Calculated properties

| formula | case | theory | remark | result |
|---|---|---|---|---|
| excess Rh atom in non-crystalline Y$_{2}$Si$_{2}$O$_{7}$ | q = 0, mean over supercells | PBEsol on r²SCAN geometries | not checked against measurements; a learned potential made the glass; a lower path may be missing | barrier for 10 Å migration out of its deepest site 1.41 eV |
| Mg at the [1$\bar{1}$0]-tilt Σ3 (111) symmetric grain boundary in bcc W | sitting substitutionally on W positions, solute excess counted as 5.75 solute atoms per nm² | r2SCAN | - | closest Mg-W approach 2.89 angstrom; Bader partial charge on the Mg solute 1.58 e; change in grain boundary normal expansion with respect to the clean boundary -0.04 angstrom |
| a-InGaZnO$_{4}$ | reaction In-O + H2S → In-SH + H-O of one molecule with one In-O bond, for a single typical 2.12 Å bond, target In 5-fold coordinated by O, leaving O 4-fold by In at 90°, 99° and 117° to the bond | r²SCAN on r²SCAN+rVV10 geometries | not checked against measurements; a learned potential made the glass; other bonds change too; the search is unsure in glasses with a metal | reactant complex energy with respect to the isolated molecule and the empty glass 3.76 eV |
| non-crystalline In–Ga–Zn oxide with [In]:[Ga]:[Zn] = 1:3:6 | metal with a share of the trapped electrons at interstitial H (charge -1; with two electrons trapped on metals) | HSE06 ΔSCF on r²SCAN geometries | not checked against measurements; a learned potential made the glass; some sites may ionize in a larger cell; some sites include a lasting rearrangement of the glass; most sites are probably less stable than at charge +1 | 1-standard-deviation spread of the Ga 2p XPS chemical shift over the 11 sites at which that atom is gallium 0.22 eV |